Crystal & Symmetry & System & Theory & Remark & Energy relative to the C2/c order [meV/atom] \\
\hline
Cr1 Hf2 N3 & C2/m, monoclinic & ordered variant in Immm & PBE & doubtful: it includes the strain energy of another functional's geometry & -18.72 \\
Ta3WC4 & C2/m & C2/m order with 46% unlike pairs & r2SCAN & doubtful: it includes the strain energy of another functional's geometry & -4.745 \\